{"formula": "LiBa2GaS4", "sg": "P21/m", "case": "As substituting for S (site 1 of 3), 1 in 16", "xc": "DFT-r2SCAN", "net μ_spin per cell [μ_B]": 1, "maximum atom-resolved spin moment [μ_B]": 0.400}
{"formula": "CeAgAs₂(100)", "sg": "P4/nmm", "case": "6.1 Å slab", "xc": "DFT-PBEsol", "net magnetization [μ_B/atom]": 0.11}